The band of the Mo-C stretch of C bonded to three Mo, O and W (the lower in wavenumber of 2 such; one mode per cell) at the reacting site after the step W(CO)6 → W(CO)5* + CO* on bare Mo(110) surface (slab model with a cell area of 1.1 nm²) was studied in GGA-PBEsol (remark: such values missed their lab check in r2SCAN+rVV10; the product may have lower forms), where its harmonic normal-mode frequency equals 352 cm^-1.
Within harmonic transition-state theory on optB88-vdW//rev-vdW-DF2, the reaction Al(CH3CH(CH2)CH3)3* + ZrCp2Cl2* → Al(CH3CH(CH2)CH3)3Cl* + ZrCp2Cl* on Al-terminated D023-ZrAl3(110) (remark: the same calculation in rev-vdW-DF2 missed its lab check on barriers; a reactant or product has no intact minimum) is found to have a log10 k<sub>b</sub> (s⁻¹ per site, unit coverages) at 300 °C of -4.7.
Within r²SCAN+rVV10, the band of the rock of CH3 bonded to Al (mixed with the motion of the slab's own bonds; the higher in wavenumber of 2 such; 2 modes per cell) at the reacting site after the step Hf-O-H* + AlMe3 → Hf-O-AlMe2* + CH4 (earlier: HfCl4 binds at O-H and loses Cl as HCl, then H2O replaces the grafted group's Cl with OH, releasing HCl (three times)) on OH-terminated α-cristobalite SiO<sub>2</sub>(101) with 4.9 single Si-OH groups per nm² (slab model with a cell area of 1.6 nm²) (remark: such values missed their lab check in r2SCAN+rVV10; the product may have lower forms; less sure, as it couples to atoms that were held) is found to have a harmonic freq. (intensity-weighted avg.) of 718 cm^-1.
the solution-phase reaction [WO<sub>3</sub>(OH)]⁻ + C<sub>2</sub>H<sub>5</sub>NO<sub>2</sub> ⇌ [WO<sub>2</sub>(C<sub>2</sub>H<sub>4</sub>NO<sub>2</sub>)(OH)<sub>2</sub>]⁻ in water (ligand, in any protonation state: acetohydroxamate) was studied in DLPNO-CCSD(T)/CBS//B3LYP-D4 plus ωB97M-V/SMD solvation with no outer waters (remark: not checked against measurements, and ωB97M-V/SMD's mean absolute error on binding constants is 9.3 log units), where its log_10 K (25 °C) equals 3.0.
Within PBEsol (partly with r²SCAN force constants) + T-matrix and Boltzmann transport, a Ru-for-Ga substitution in 3C-gallium phosphide (defect charge +1, carrier-phonon scattering not included) (remark: the same calculation in r2SCAN missed its lab check on dopants that give free carriers; the defect's scattering is probably a little low; from a small supercell, whose images affect the defect strongly) is found to have a lattice thermal conductivity (LTC) with 1 × 10^17 defects/cm^3 at T = 300 K of 96.9 W/(m·K), a κ<sub>L</sub> at 300 K with 1 × 10¹⁸ defects/cm³ of 96.4 W/(m·K), a phonon thermal conductivity at 300 K and a defect density of 1 × 10¹⁹ cm⁻³ of 92.3 W/(m·K), a 300 K lattice thermal conductivity at a defect density of 1E20 cm-3 of 68.7 W/(m·K) and a lattice thermal conductivity at 300 K for a defect concentration of 1 × 10²¹ cm⁻³ of 32.4 W/(m·K).
Within binary-encounter-Bethe (BEB) theory on G0W0 levels//ωB97X-D3(BJ), gaseous IrH2F2 (name: difluorodihydridoiridium) (remark: not checked against measurements) is found to have an electron-impact TICS at 10 eV of 0.00473 Å², an electron-impact TICS at 12 eV of 0.191 Å², an electron-impact TICS at 15 eV of 0.770 Å², an electron-impact TICS at 20 eV of 2.74 Å², an electron-impact TICS at 30 eV of 5.63 Å² and an electron-impact TICS at 50 eV of 8.20 Å².
A N-for-O substitution complexed with a N-for-O substitution in cubic yttrium oxide (#206) (C1-symmetric defect with net charge +3) was studied in HSE06 at r²SCAN's lattice, where its N-N bond distance at the defect site equals 1.170 angstrom.
Within HSE06 hybrid DFT, Fe on Hf's site in HfSiO4 (I41/amd) (in its lowest form at each charge) (remark: the supercell may bias an open shell's anisotropy; not checked against measurements) is found to have a lowest principal value of the force dipole tensor at defect charge q = -1, Fermi level at the top of the valence band (positive when it dilates the crystal) of -4.7 eV, a middle principal elastic dipole moment at charge -1, Fermi level at VBM (sign convention: positive expands the crystal) of -4.7 eV and a largest principal value of the elastic dipole tensor in charge state -1 with the Fermi level at the VBM (positive for lattice expansion) of -0.4 eV.
Within RPBE//rev-vdW-DF2, the reaction Ru(acac)2* → Ru(acac)* + acac* on Al-terminated RuAl(100) precovered with 7.4 Al per nm² (1.61 nm² cell, acac: acetylacetonate) (remark: this method puts whole depositions too far uphill; the surface itself rearranges) is found to have a ΔE of reaction with adsorbates at infinite separation of -1.44 eV.
P on Ge's site next to Sb on Si's site in zinc-blende SiGe (F-43m) (an ordered alloy, charge +1, spin 1/2, about C3v symmetry, nucleus: Ge with 3 Si at 2.38 to 2.39 Å and 1 Sb at 2.61 Å, 4.43 Å from the atom with the most spin, mean of 3 alike) was studied in DD-PBE0 on HSE06 geometries, where its integrated spin magnetization in the atom's Voronoi volume equals 0.043 electrons.
Within RPBE on rescaled r²SCAN geometries, a free-standing (001) slab, 1.84 nm thick, of palladium monosilicide (PdSi) (#62) (24 atomic layers thick, Si surface and Pd subsurface layers on each side, 0.73 Å apart before relaxation) is found to have a density of states at the Fermi level of 0.343 states/(eV atom).
An Al-vacancy complex in cubic diamond (carbon) (total magnetic moment 0 μB for q = +1 and 1 μB for q = 0) was studied in HSE06 hybrid DFT (remark: such energies were too low in their lab check), where its vertical photoluminescence energy for electron capture at charge +1 equals 4.48 eV, its E<sub>abs</sub> for electron photoemission to the conduction band from q = 0 (vertical) equals 4.76 eV, its vertical luminescence energy for valence-band hole capture, initial defect charge 0 equals 0.53 eV and its vertical hole photoionization energy of the defect in charge state +1 equals 0.81 eV.
Within DD-PBE0 on HSE06 geometries, a C-for-O substitution complexed with a S-for-O substitution in monoclinic hafnium oxide (#14) (charge -1, spin 1/2, on the O site with 4 Hf at a mean 2.20 Å and the O site with 3 Hf at a mean 2.08 Å, about C1 symmetry, nucleus: S with 4 Hf at 2.37 to 3.02 Å, 1 C at 2.39 Å and 1 O at 2.70 Å, part of the defect, 2.39 Å from the atom with the most spin) (remark: this charge is never the stable one; the isotropic part lacks core polarization) is found to have an isotropic ³³S hyperfine constant of 55.3 MHz and a ³³S anisotropic hf interaction constant b (A<sub>parallel</sub> = a<sub>iso</sub> + 2b) of 19.9 MHz.
Within binary-encounter-Bethe (BEB) theory on Hartree-Fock orbitals with an ωB97M-V threshold, gaseous Si(SiH3)Cl2 (name: dichloro(silyl)silicon) (remark: this method missed its lab check) is found to have a maximum total electron ionization cross section σ<sub>max</sub> of 13.5 Å².
Within harmonic transition-state theory on rev-vdW-DF2, cyclo[C(CH<sub>3</sub>)(SiH<sub>2</sub>)CHCHCHCH](ads) → cyclo[C(CH<sub>3</sub>)(SiH)CHCHCHCH](ads) + H(ads) on Si-terminated HfSi(210) (axis convention b < c < a) (remark: this method missed its lab check on barriers) is found to have a 200 °C forward rate constant, log10(k/s⁻¹) of 10.3, a 300 °C forward rate constant, log10(k/s⁻¹) of 11.0, a 400 °C forward rate constant, log10(k/s⁻¹) of 11.5 and a log10 k<sub>b</sub> (s⁻¹ per site, unit coverages) at 300 °C of 10.4.
a single N adatom on clean TaC(100) was studied in rev-vdW-DF2 (remark: the same calculation in r2SCAN+rVV10 missed its lab check on barriers), where its adatom migration barrier for hopping in the most favourable direction equals 1.353 eV.
Within r2SCAN meta-GGA, an In atom (bonded to 6 O; to 7 O without the defect; 2.38 Å from the defect) at an O vacancy (charge +2; the missing O was bonded to 2 In and 2 Ga; nearest metals Ga at 2.3 Å, In at 2.4 Å, Ga at 2.4 Å, In at 2.4 Å and Ga at 3.3 Å) in a-InGaO (In:Ga = 1:2) (remark: such values missed their lab check, which had only other elements; a learned potential made the glass) is found to have a nuclear quadrupole interaction constant C_Q(¹¹⁵In) of 125 MHz and a η (EFG) of 0.43.
a short-circuited metal-insulator-metal stack (metal: Pt(111), insulator: wurtzite Al<sub>0.67</sub>Sc<sub>0.33</sub>N(0001)) (8 cation planes thick, ordered alloy with zigzag chains of the rarer cation, fcc Pt strained to fit the film, abrupt single-domain model, with Al in place of the metal of the electrode's first plane at its top interface, polarized away from the top interface, at the interface that the polarization points toward) was studied in r²SCAN+rVV10 (remark: not checked against measurements; an electrode reconstructed), where its film–electrode spacing, measured from the outermost cations to the first electrode plane equals 2.40 angstrom, its intralayer buckling of the electrode's 1st layer equals 0.10 angstrom, its Bader charge per unit area of the electrode half nearer the interface equals -9.16 e/nm², its avg. Bader charge, outermost film N equals -2.17 e and its max. height of film N above the film's terminating cation layer equals -0.44 angstrom.
An N atom (in C4H12N2Sb; bonded to 2 C and Sb; one of 2 alike) of the adsorbed product of the step Si-H* + Sb(NMe2)3 → Si-Sb(NMe2)2* + HNMe2 on hydrogen-passivated Si(100)-2×1 surface with a single H on every dimer atom (areal coverage of 0.85 per square nanometer) was studied in PBEsol ΔSCF on r²SCAN+rVV10 geometries (remark: not checked against measurements; the product may have lower forms; less sure, as electrons probably drifted into a level that the hole pulls down), where its core-level N 1s binding-energy shift (relative to N bonded to 2 C and Sb in gaseous Sb(NMe2)3) equals -0.88 eV.
Within G0W0@ωB97X-D3(BJ)//ωB97X-D3(BJ), gaseous Mo(dmae)2 (name: bis(2-dimethylaminoethoxo)molybdenum) (remark: not checked against measurements; a ground state's spin is unsure) is found to have a binding energy of occupied level 31, counted from the highest, with levels of like energy grouped of 29.2 eV.
Within HSE06 ΔSCF, an Al atom (bonded to 5 O at 1.75 to 1.91 Å; 2.3 Å from the defect's centre; 5.3 Å into the amorphous Al2O3 from the interface) at interstitial H (charge +1; 3.6 Å into the amorphous Al2O3 from the interface) in a stack of non-crystalline Al<sub>2</sub>O<sub>3</sub> layer over a non-crystalline In<sub>3</sub>GaZn<sub>2</sub>O<sub>8</sub> underlayer (remark: atoms' shifts narrowly missed their lab check; one small model of the interface; includes a wider rearrangement of the stack; the frozen core made Al's shifts 12% off in test molecules) is found to have an Al 2p binding energy shift with respect to the same atom without the defect of 0.89 eV.
Li on Ga's site next to interstitial H in beta-Ga2O3 (C2/m) (charge -1, on the Ga site with 4 O at 1.84 to 1.87 Å) was studied in r2SCAN meta-GGA (remark: such values missed their lab check), where its O 1s XPS binding energy shift from the pristine host (initial-state approximation, one atom 1.2 Å away from the defect center) equals 0.55 eV, its O 1s XPS binding energy shift from the pristine host (initial-state approximation, one atom 2.1 Å away from the defect center) equals -1.36 eV, its O 1s ΔBE (initial state, defective minus perfect crystal, 2-atom average at 2.5 Å from the defect center) equals -1.78 eV, its O 1s ΔBE (initial state, defective minus perfect crystal, 2-atom average at 2.7 Å from the defect center) equals -0.21 eV and its O 1s ΔBE (initial state, defective minus perfect crystal, 2-atom average at 3.7 Å from the defect center) equals -0.17 eV.
Within HSE06 hybrid DFT, As on the Ga site complexed with a Be-for-Ga substitution in zincblende gallium arsenide (#216) (global-minimum configuration found for each charge state) is found to have a change in defect formation energy at -1.5% volumetric strain under hydrostatic deformation, charge state -1, Fermi level at the VBM of -21 meV, a change in defect formation energy at +1.5% volumetric strain under hydrostatic deformation, charge state -1, Fermi level at the VBM of 17 meV, a formation energy relative to the unstrained crystal at -2% biaxial strain in the (001) plane, most stable orientation, defect charge -1, Fermi energy at the valence band edge of -142 meV, a formation energy relative to the unstrained crystal at +2% biaxial strain in the (001) plane, most stable orientation, defect charge -1, Fermi energy at the valence band edge of -136 meV, a ΔE<sub>form</sub> (-1% strain, uniaxial stress ∥ [110], q = -1, E<sub>F</sub> at VBM, most stable orientation) of -86 meV and a ΔE<sub>form</sub> (+1% strain, uniaxial stress ∥ [110], q = -1, E<sub>F</sub> at VBM, most stable orientation) of -48 meV.
Within r2SCAN meta-GGA, interstitial H in amorphous In-Hf oxide (In:Hf = 5:1) (155-atom sample no. 6) (remark: a learned potential made the glass; not checked against measurements; the RPA puts such levels lower in energy) is found to have a level depth E<sub>C</sub> − ε(+1/-1) with each charge at its own most stable site (charge -1 limited to the hydride form) of -1.24 eV.
the transfer of one iodine atom from AlI<sub>3</sub>* to the surface, leaving AlI<sub>2</sub>*, on Al<sub>3</sub>Sc(111) (Al/Sc-terminated, 4.3 preadsorbed N(CH<sub>3</sub>)<sub>2</sub>/nm²) (periodic surface cell of 1.16 square nanometres) was studied in optB88-vdW//rev-vdW-DF2 (remark: the same calculation in rev-vdW-DF2 missed its lab check on clean surfaces' barriers; the layer rearranges into a higher form than its reference, and a lower one may exist; it binds differently on the clean surface), where its ΔE<sub>TS</sub> relative to the clean surface (gas-phase reference for both) equals 2.08 eV.
the reaction Ru(Me-amd)2(CO)2* → Ru(Me-amd)2(CO)* + CO* on Ru(0001) precovered with 5.7 CO per nm² (1.59 nm² cell, Me-amd: N,N'-dimethylacetamidinate) was studied in rev-vdW-DF2 (remark: this method missed its lab check on clean surfaces' barriers), where its E<sub>a</sub> from the adsorbed reactant equals 0.36 eV and its transition-state energy relative to the gas-phase reactant equals -4.19 eV.
near-interfacial Si_i defect in a SiO<sub>2</sub>/Si<sub>3</sub>N<sub>4</sub> stack (position 6.6 Å into a-Si<sub>3</sub>N<sub>4</sub> from interface 2, 4 N nearest neighbours at charge +4, 1 H + 2 N + 1 Si nearest neighbours at charge -2) was studied in HISS (remark: one site in one model; includes a wider rearrangement of the stack; the defect moves or rebonds away from this site; not converged with the cell's size; its depth differs with its charge; the same calculation in HSE06 missed its lab check), where its E(0/-2) − E<sub>V</sub>, with E<sub>V</sub> of amorphous Si<sub>3</sub>N<sub>4</sub> equals 3.84 eV.
Within harmonic transition-state theory on r²SCAN+rVV10//rev-vdW-DF2, the reaction SiH3CH3* → SiH2CH3* + H* on Si-terminated CoSi2(111) precovered with 1.3 iPr-amd per nm² (1.49 nm² cell, iPr-amd: N,N'-diisopropylacetamidinate) (remark: the same calculation in rev-vdW-DF2 missed its lab check on clean surfaces' barriers) is found to have a 200 °C forward rate constant, log10(k/s⁻¹) of 6.4, a 300 °C forward rate constant, log10(k/s⁻¹) of 7.2, a 400 °C forward rate constant, log10(k/s⁻¹) of 7.8, a log10 k<sub>b</sub> (s⁻¹ per site, unit coverages) at 300 °C of -1.1 and a log10 of the unblocked reaction probability per gas-surface encounter at 300 °C (no blocking by the layer) of -5.4.
Within LAK on r²SCAN geometries, an O atom (bonded to 2 In and 2 Zn at 1.92 to 2.40 Å) in a-InZnO (In:Zn = 1:2) (undefected host, quenched structure no. 7) (remark: such values missed their lab check; a learned potential made the glass; the sign means little, as η is near 1) is found to have a ¹⁷O NMR quadrupolar coupling parameter C_Q of 2.67 MHz.
Within r²SCAN molecular dynamics, a lattice F atom given an initial recoil energy in aluminum fluoride (AlF<sub>3</sub>) (α-AlF<sub>3</sub>, 2 Al neighbours, 176-atom supercell at 0 K, PKA ≈3° off a bond axis pointing away from that neighbour, 29° from the closest bond direction, 57° from c, impact parameter 0.8 Å with the F atom 5.0 Å ahead, single trajectory at E<sub>PKA</sub> = 39.1 eV) is found to have an instantaneous KE of the primary recoil (t = 2.82 fs) of 34.38 eV, an instantaneous KE of the primary recoil (t = 3.97 fs) of 28.48 eV, an instantaneous KE of the primary recoil (t = 6.44 fs) of 17.88 eV, an instantaneous KE of the primary recoil (t = 9.54 fs) of 14.51 eV, an instantaneous KE of the primary recoil (t = 14.05 fs) of 11.26 eV and an instantaneous KE of the primary recoil (t = 20.32 fs) of 5.36 eV.
the reaction CH3CCCCH2* → CH3CC* + CH2C* on Al/Rh-terminated RhAl(110) precovered with 4.9 AlCl per nm² (1.01 nm² cell) was studied in rev-vdW-DF2 (remark: this method missed its lab check on clean surfaces' barriers; an adsorbed state may be short-lived), where its E<sub>a</sub> from the adsorbed reactant equals 1.23 eV.
An O atom (neighbours Zn at 1.90 Å (which has 4 O), Ga at 1.92 Å (4 O), Zn at 2.02 Å (4 O), Zn at 2.04 Å (4 O)) in low-density amorphous InGaZnO<sub>4</sub> (5.24 g/cm³) (quenched, defect-free, sample ID 7, 1 eV broadening applied, energy calibrant: measured ZnO peak) was studied in LAK with a full core hole on r²SCAN geometries (remark: not checked against measurements; a learned potential made the glass), where its peak photoabsorption cross section in the single-peaked O K-edge spectrum equals 1.13 Mb.